Relaxed structures from a DFT study of the N vacancy at the perfect basal screw dislocation in GaN (P63mc)

They can include metastable forms and reference structures, such as a clean host or a free molecule. Learned potentials proposed many of the starting structures, and made any amorphous part.

The defect in the dipole's cell (Ga288N287, charge -3), relaxed in r2SCAN:
575
Lattice="16.6421 -15.5336 1.5917 16.5744 15.5336 -1.592 0 0 12.7345" pbc="T T T"
N 23.26 7.463 -0.655
Ga 23.264 5.507 -0.555
Ga 10.364 8.086 -0.637
N 12.207 7.453 -0.48
Ga 21.427 8.098 -0.499
N 21.43 10.05 -0.488
Ga 12.209 10.674 -0.505
N 21.422 4.884 -0.374
Ga 12.221 5.5 -0.416
N 17.738 7.46 -0.4
Ga 15.898 8.094 -0.399
N 15.897 10.044 -0.412
Ga 17.736 10.684 -0.399
N 15.909 4.865 -0.306
Ga 17.745 5.508 -0.31
N 17.729 12.635 -0.331
Ga 15.888 13.273 -0.317
N 12.21 2.262 -0.177
Ga 21.401 2.932 -0.186
N 17.735 2.276 -0.118
Ga 15.902 2.915 -0.135
N 15.935 -0.318 0.144
Ga 17.767 0.329 0.122
N 21.44 -0.322 0.224
Ga 12.241 0.316 0.186
N 3.851 2.276 0.199
Ga 29.667 2.917 0.151
N 17.773 -2.902 0.326
Ga 15.933 -2.268 0.304
Ga 23.247 0.365 0.314
N 12.248 -2.923 0.396
Ga 21.463 -2.267 0.421
N 10.431 -0.328 0.381
Ga 10.412 -2.272 0.539
Ga 23.31 -4.846 0.646
N 23.299 -2.893 0.619
N 25.978 2.216 0.553
Ga 7.611 2.9 0.558
N 7.613 4.853 0.609
N 10.403 -5.504 0.665
Ga 26.036 5.512 0.683
N 27.012 -5.496 0.917
Ga 6.699 -4.85 0.946
N 9.431 7.442 0.941
Ga 24.195 8.097 0.911
N 6.688 -2.895 0.966
Ga 27.018 -2.267 1.02
N 24.213 4.862 1.028
Ga 9.444 5.487 0.962
N 20.496 7.466 1.11
Ga 13.135 8.087 1.119
N 13.138 10.035 1.093
Ga 20.502 10.683 1.119
N 28.854 -2.916 1.176
Ga 4.853 -2.269 1.173
N 27.037 -0.336 1.152
N 9.396 2.247 1.248
Ga 24.211 2.895 1.151
N 13.151 4.859 1.2
Ga 20.501 5.516 1.216
N 14.976 7.454 1.193
Ga 18.66 8.097 1.186
N 18.66 10.048 1.185
Ga 14.974 10.678 1.182
Ga 6.645 0.352 1.309
N 18.663 4.874 1.292
Ga 14.985 5.503 1.271
N 14.975 12.626 1.262
Ga 18.656 13.271 1.269
N 4.833 -0.318 1.383
N 32.525 -0.311 1.425
Ga 28.836 0.326 1.379
N 20.461 2.277 1.44
Ga 13.14 2.911 1.405
Ga 1.139 0.332 1.464
N 14.976 2.271 1.473
Ga 18.646 2.922 1.462
N 14.952 -13.254 1.697
Ga 18.67 -12.61 1.739
N 18.683 -0.316 1.744
Ga 15.004 0.321 1.719
N 13.18 -0.324 1.793
Ga 20.51 0.339 1.767
N 28.817 2.267 1.771
Ga 4.792 2.925 1.831
N 18.693 -10.659 1.905
Ga 15.002 -10.034 1.917
N 15.012 -2.909 1.912
Ga 18.693 -2.265 1.913
N 13.171 -10.672 1.993
Ga 20.531 -10.022 1.994
N 15.006 -8.08 1.995
Ga 18.692 -7.439 2.006
N 18.696 -5.488 2
Ga 15.009 -4.858 1.997
N 20.529 -2.904 2.012
Ga 13.171 -2.273 1.96
N 24.279 -0.308 2.022
Ga 9.444 0.318 1.964
N 6.586 2.242 2.019
Ga 27.002 2.928 2.009
N 20.531 -8.072 2.091
Ga 13.165 -7.446 2.066
N 13.172 -5.497 2.083
Ga 20.538 -4.855 2.07
N 9.464 -2.909 2.173
Ga 24.247 -2.251 2.22
N 27 4.873 2.224
Ga 6.663 5.486 2.19
N 9.455 -8.069 2.264
Ga 24.235 -7.452 2.295
N 24.241 -5.498 2.258
Ga 9.472 -4.858 2.27
N 7.63 -5.483 2.522
Ga 26.078 -4.858 2.497
Ga 7.639 -2.256 2.547
N 23.263 7.448 2.524
Ga 10.366 8.077 2.546
N 26.069 -2.912 2.571
N 10.391 4.85 2.596
Ga 23.272 5.49 2.626
Ga 26.05 0.352 2.734
N 12.209 7.448 2.704
Ga 21.43 8.094 2.686
N 21.431 10.048 2.696
Ga 12.209 10.667 2.679
N 3.918 -2.899 2.765
Ga 29.776 -2.27 2.794
N 7.685 -0.314 2.751
N 23.197 2.245 2.85
Ga 10.379 2.904 2.837
N 21.428 4.877 2.806
Ga 12.222 5.497 2.768
N 17.738 7.46 2.786
Ga 15.898 8.091 2.786
N 15.9 10.041 2.773
Ga 17.738 10.682 2.786
N 29.787 -0.324 2.947
N 15.907 4.865 2.879
Ga 17.742 5.509 2.877
N 17.736 12.631 2.854
Ga 15.897 13.267 2.869
N 2.072 -0.312 3.03
Ga 3.899 0.341 3.023
Ga 31.607 0.323 3.042
N 12.211 2.262 3.008
Ga 21.407 2.924 2.989
N 17.725 2.275 3.076
Ga 15.895 2.915 3.054
N 17.741 -13.255 3.304
Ga 15.904 -12.617 3.301
N 15.929 -0.318 3.331
Ga 17.759 0.328 3.312
N 21.443 -0.322 3.402
Ga 12.242 0.316 3.371
N 3.853 2.277 3.381
Ga 29.762 2.915 3.356
N 15.934 -10.667 3.492
Ga 17.769 -10.025 3.503
N 17.77 -2.903 3.513
Ga 15.931 -2.267 3.49
Ga 23.259 0.345 3.488
N 21.46 -10.656 3.587
Ga 12.251 -10.026 3.611
N 17.77 -8.074 3.592
Ga 15.929 -7.442 3.585
N 15.934 -5.491 3.591
Ga 17.773 -4.853 3.585
N 12.248 -2.917 3.581
Ga 21.462 -2.27 3.603
N 10.431 -0.326 3.565
N 26.002 2.252 3.553
N 12.241 -8.075 3.669
Ga 21.464 -7.444 3.698
N 21.467 -5.492 3.678
Ga 12.245 -4.864 3.681
Ga 10.412 -2.27 3.724
Ga 7.609 2.9 3.743
Ga 10.398 -7.444 3.835
Ga 23.308 -4.853 3.828
N 23.296 -2.901 3.797
N 7.612 4.853 3.793
N 23.3 -8.093 3.865
N 10.406 -5.493 3.852
Ga 26.05 5.499 3.85
N 27.014 -5.507 4.1
Ga 6.698 -4.843 4.134
Ga 9.443 5.487 4.147
N 9.431 7.441 4.126
Ga 24.2 8.087 4.09
N 6.687 -2.891 4.152
Ga 27.017 -2.267 4.196
N 24.226 4.852 4.206
N 27.038 -0.33 4.306
Ga 24.244 2.892 4.306
N 20.499 7.462 4.293
Ga 13.136 8.083 4.303
N 13.14 10.03 4.277
Ga 20.504 10.681 4.304
N 28.853 -2.923 4.358
Ga 4.851 -2.267 4.359
N 9.394 2.248 4.432
N 13.151 4.859 4.386
Ga 20.505 5.512 4.398
N 14.977 7.452 4.379
Ga 18.662 8.096 4.371
N 18.661 10.046 4.371
Ga 14.976 10.674 4.366
N 14.98 12.62 4.445
Ga 6.643 0.352 4.495
N 18.666 4.872 4.475
Ga 14.985 5.501 4.458
Ga 18.655 13.27 4.457
N 4.831 -0.317 4.569
N 32.543 -0.319 4.613
Ga 28.846 0.314 4.553
N 20.472 2.275 4.618
Ga 13.14 2.91 4.592
Ga 18.653 2.921 4.645
Ga 1.151 0.331 4.65
N 14.977 2.271 4.663
N 15.014 -13.264 4.891
Ga 18.673 -12.61 4.92
N 18.687 -0.316 4.927
Ga 15.004 0.322 4.907
N 28.836 2.257 4.925
N 13.18 -0.324 4.98
Ga 20.517 0.336 4.951
Ga 4.789 2.925 5.017
N 18.693 -10.659 5.09
Ga 15.017 -10.028 5.102
N 15.012 -2.908 5.099
Ga 13.171 -2.273 5.148
Ga 18.695 -2.265 5.097
Ga 9.444 0.319 5.148
Ga 27.018 2.923 5.099
N 13.189 -10.671 5.172
Ga 20.532 -10.022 5.178
N 15.011 -8.077 5.179
Ga 18.693 -7.438 5.191
N 18.697 -5.487 5.185
Ga 15.01 -4.858 5.184
N 20.531 -2.904 5.196
N 24.278 -0.322 5.187
N 6.584 2.243 5.204
N 20.532 -8.072 5.276
Ga 13.169 -7.445 5.253
N 13.174 -5.496 5.268
Ga 20.54 -4.855 5.255
N 9.461 -8.082 5.44
N 24.238 -5.502 5.442
N 9.463 -2.91 5.359
Ga 24.246 -2.262 5.396
N 27.014 4.861 5.385
Ga 6.662 5.486 5.375
Ga 24.233 -7.454 5.479
Ga 9.472 -4.86 5.457
N 7.632 -5.491 5.703
Ga 26.078 -4.868 5.675
N 26.066 -2.927 5.74
Ga 7.639 -2.256 5.733
N 23.268 7.442 5.702
Ga 10.365 8.081 5.732
N 10.391 4.851 5.78
Ga 23.28 5.484 5.803
N 7.684 -0.314 5.936
Ga 26.057 0.327 5.89
N 12.208 7.45 5.889
Ga 21.434 8.09 5.869
N 21.434 10.044 5.88
Ga 12.214 10.661 5.864
N 3.918 -2.901 5.951
Ga 29.782 -2.279 5.975
N 23.2 2.236 6.015
Ga 10.378 2.905 6.021
N 21.434 4.875 5.986
Ga 12.221 5.499 5.953
N 17.738 7.457 5.97
Ga 15.898 8.091 5.971
N 15.898 10.04 5.96
Ga 17.736 10.682 5.971
N 17.73 12.632 6.04
N 29.806 -0.335 6.116
N 15.911 4.864 6.064
Ga 17.747 5.506 6.061
Ga 15.889 13.268 6.057
N 2.071 -0.314 6.223
Ga 3.898 0.341 6.211
Ga 31.616 0.323 6.221
N 12.209 2.262 6.193
Ga 15.907 2.914 6.241
Ga 21.417 2.922 6.169
N 17.743 2.276 6.266
N 17.763 -13.258 6.493
Ga 15.935 -12.616 6.497
N 15.937 -0.317 6.516
Ga 17.769 0.329 6.499
Ga 29.761 2.909 6.528
N 21.451 -0.323 6.582
Ga 12.241 0.317 6.555
N 25.99 2.24 6.567
N 3.853 2.276 6.571
N 15.939 -10.666 6.68
Ga 17.773 -10.024 6.691
N 17.773 -2.901 6.7
Ga 15.933 -2.267 6.675
N 10.431 -0.327 6.749
Ga 23.272 0.338 6.662
N 21.459 -10.656 6.772
Ga 12.261 -10.032 6.792
N 12.244 -8.082 6.85
N 17.772 -8.073 6.778
Ga 15.93 -7.443 6.773
N 15.935 -5.492 6.777
Ga 17.775 -4.852 6.77
N 12.247 -2.924 6.766
Ga 21.467 -2.268 6.786
Ga 21.465 -7.442 6.883
N 21.469 -5.488 6.863
Ga 12.242 -4.874 6.868
Ga 10.412 -2.27 6.908
Ga 7.609 2.9 6.927
Ga 10.397 -7.466 7.023
N 10.404 -5.509 7.036
Ga 23.311 -4.848 7.014
N 23.303 -2.897 6.983
N 7.612 4.853 6.977
Ga 26.065 5.431 7.045
N 23.3 -8.091 7.051
N 27.013 -5.502 7.286
Ga 6.701 -4.85 7.317
N 6.688 -2.896 7.336
Ga 9.443 5.488 7.331
N 9.431 7.443 7.311
Ga 24.21 8.073 7.27
Ga 27.027 -2.297 7.36
N 27.077 -0.39 7.417
N 24.222 4.843 7.381
N 28.865 -2.935 7.541
Ga 4.853 -2.269 7.543
Ga 24.266 2.888 7.456
N 20.5 7.459 7.474
Ga 13.134 8.087 7.49
N 13.135 10.035 7.469
Ga 20.503 10.681 7.486
N 9.394 2.247 7.616
N 13.152 4.859 7.57
Ga 14.986 5.502 7.64
Ga 20.511 5.507 7.581
N 14.975 7.453 7.563
Ga 18.663 8.095 7.554
N 18.661 10.046 7.554
Ga 14.971 10.677 7.552
N 14.966 12.626 7.633
Ga 18.654 13.27 7.639
Ga 28.863 0.297 7.714
Ga 6.644 0.352 7.679
N 18.673 4.869 7.659
N 4.833 -0.319 7.754
N 32.525 -0.317 7.809
Ga 1.138 0.33 7.84
N 14.977 2.271 7.843
N 20.519 2.28 7.82
Ga 13.141 2.911 7.774
Ga 18.682 2.918 7.836
N 15.021 -13.265 8.067
Ga 18.672 -12.612 8.115
N 18.704 -0.311 8.113
Ga 15.005 0.322 8.089
Ga 20.541 0.34 8.14
N 28.861 2.236 8.076
N 13.181 -0.325 8.162
Ga 4.791 2.925 8.203
N 18.693 -10.66 8.278
Ga 15.01 -10.034 8.29
N 15.01 -2.912 8.282
Ga 13.171 -2.274 8.33
Ga 18.702 -2.261 8.282
Ga 9.444 0.319 8.332
Ga 26.955 2.647 8.303
N 13.181 -10.68 8.357
Ga 20.532 -10.021 8.364
N 15.008 -8.083 8.364
Ga 13.161 -7.466 8.445
Ga 18.695 -7.437 8.377
N 18.701 -5.486 8.37
Ga 15.007 -4.863 8.368
Ga 20.543 -4.848 8.441
N 20.54 -2.895 8.384
N 24.3 -0.302 8.356
N 6.585 2.242 8.389
N 20.533 -8.071 8.461
N 13.171 -5.511 8.455
N 9.464 -2.912 8.541
N 9.469 -8.128 8.627
N 24.243 -5.494 8.627
Ga 9.473 -4.862 8.638
Ga 24.26 -2.238 8.577
N 26.965 4.705 8.599
Ga 6.663 5.488 8.558
Ga 24.235 -7.449 8.663
N 7.637 -5.501 8.884
Ga 26.081 -4.852 8.864
N 26.077 -2.905 8.93
Ga 7.639 -2.258 8.915
N 23.264 7.452 8.877
Ga 10.364 8.085 8.916
Ga 26.137 0.417 8.96
N 10.391 4.851 8.964
Ga 23.275 5.494 8.982
Ga 21.433 8.094 9.049
Ga 12.199 10.683 9.048
N 3.917 -2.901 9.133
N 7.685 -0.315 9.119
Ga 12.22 5.499 9.136
N 12.206 7.45 9.073
N 15.897 10.044 9.143
N 21.432 10.047 9.062
Ga 29.765 -2.27 9.166
Ga 10.378 2.905 9.204
N 15.911 4.865 9.246
N 21.437 4.873 9.169
Ga 17.747 5.507 9.242
N 17.738 7.458 9.152
Ga 15.898 8.093 9.154
Ga 17.736 10.683 9.153
N 17.728 12.633 9.222
Ga 15.887 13.272 9.238
N 29.758 -0.325 9.328
N 23.347 2.286 9.257
N 2.07 -0.314 9.405
Ga 3.897 0.34 9.394
Ga 31.58 0.325 9.415
N 12.209 2.262 9.375
N 17.738 2.275 9.438
Ga 15.905 2.915 9.419
Ga 21.495 2.924 9.368
N 17.743 -13.258 9.685
Ga 15.905 -12.624 9.695
N 15.937 -0.318 9.697
Ga 12.241 0.316 9.738
Ga 17.769 0.329 9.678
Ga 29.674 2.9 9.734
N 21.496 -0.298 9.77
N 3.85 2.276 9.753
N 15.931 -10.673 9.868
Ga 17.766 -10.027 9.876
N 12.247 -2.923 9.948
N 17.774 -2.901 9.88
Ga 15.933 -2.269 9.857
N 10.431 -0.328 9.932
Ga 23.338 0.375 9.86
N 21.46 -10.656 9.957
Ga 12.21 -10.098 9.982
N 12.226 -8.125 10.036
N 17.769 -8.075 9.96
Ga 15.928 -7.446 9.956
N 15.936 -5.494 9.96
N 21.474 -5.486 10.045
Ga 12.241 -4.871 10.048
Ga 17.774 -4.852 9.952
Ga 21.483 -2.251 9.969
Ga 21.467 -7.44 10.066
Ga 10.412 -2.271 10.091
Ga 7.61 2.9 10.11
N 23.302 -8.089 10.234
Ga 10.395 -7.465 10.197
N 10.405 -5.509 10.215
Ga 23.315 -4.839 10.196
N 23.314 -2.885 10.166
N 7.613 4.854 10.16
Ga 26.036 5.466 10.219
N 27.009 -5.498 10.471
Ga 6.702 -4.855 10.498
N 6.689 -2.899 10.517
Ga 9.444 5.489 10.514
N 9.43 7.444 10.494
Ga 24.201 8.072 10.454
Ga 26.992 -2.223 10.558
N 24.185 4.924 10.572
N 13.134 10.04 10.643
N 28.828 -2.902 10.729
Ga 4.854 -2.27 10.725
N 26.977 -0.27 10.681
N 14.974 7.455 10.745
N 20.5 7.462 10.656
Ga 13.133 8.091 10.669
Ga 18.663 8.096 10.736
N 18.661 10.047 10.736
Ga 14.969 10.683 10.733
Ga 20.502 10.683 10.669
N 9.395 2.247 10.799
Ga 24.344 2.948 10.797
N 13.152 4.86 10.752
N 18.67 4.873 10.84
Ga 14.985 5.503 10.822
Ga 20.51 5.51 10.76
N 14.962 12.633 10.812
Ga 18.654 13.272 10.82
N 4.833 -0.32 10.936
Ga 6.644 0.351 10.861
Ga 28.784 0.352 10.921
N 32.523 -0.314 10.985
Ga 1.135 0.332 11.019
N 14.976 2.271 11.023
N 20.496 2.281 10.974
Ga 13.141 2.911 10.956
Ga 18.67 2.921 11.004
N 14.961 -13.262 11.27
Ga 18.669 -12.612 11.297
N 13.181 -0.325 11.344
N 18.703 -0.312 11.291
Ga 15.005 0.322 11.27
Ga 20.538 0.344 11.31
N 28.644 2.295 11.299
Ga 4.792 2.925 11.384
N 18.693 -10.66 11.46
Ga 14.994 -10.039 11.47
Ga 20.531 -10.021 11.546
N 15.002 -8.086 11.544
Ga 15.006 -4.863 11.549
N 15.01 -2.912 11.464
Ga 13.171 -2.274 11.512
Ga 18.703 -2.262 11.462
Ga 9.444 0.318 11.514
N 13.164 -10.686 11.552
N 20.533 -8.071 11.642
Ga 13.156 -7.465 11.614
Ga 18.694 -7.438 11.558
N 13.17 -5.51 11.631
N 18.701 -5.486 11.551
Ga 20.543 -4.849 11.619
N 20.54 -2.897 11.557
N 24.277 -0.296 11.595
N 6.586 2.242 11.571
Ga 26.71 2.96 11.569
N 9.464 -2.914 11.723
Ga 6.663 5.488 11.741
N 9.465 -8.099 11.799
Ga 24.236 -7.446 11.846
N 24.243 -5.491 11.81
Ga 9.47 -4.865 11.82
Ga 24.246 -2.24 11.775
N 26.979 4.904 11.806
Ga 26.079 -4.845 12.045
N 7.633 -5.499 12.07
N 26.07 -2.895 12.12
Ga 7.64 -2.258 12.097
N 10.392 4.851 12.146
N 3.917 -2.899 12.316
Ga 29.762 -2.253 12.34
N 7.685 -0.316 12.301
Ga 26.038 0.351 12.326
N 23.171 2.251 12.433
Ga 10.379 2.905 12.387
N 29.757 -0.301 12.489
N 2.07 -0.312 12.584
Ga 3.897 0.341 12.575
Ga 31.583 0.332 12.588
N 17.737 -13.256 12.863
Ga 15.898 -12.617 12.866
N 15.929 -10.667 13.046
N 21.461 -10.656 13.139
Ga 17.764 -10.025 13.055
N 17.767 -8.074 13.142
Ga 15.925 -7.445 13.135
N 15.934 -5.494 13.141
Ga 17.773 -4.853 13.134
Ga 12.229 -10.039 13.168
N 12.238 -8.082 13.22
Ga 21.465 -7.441 13.249
N 21.469 -5.488 13.228
Ga 12.241 -4.872 13.229
N 23.301 -8.09 13.416
Ga 10.393 -7.461 13.38
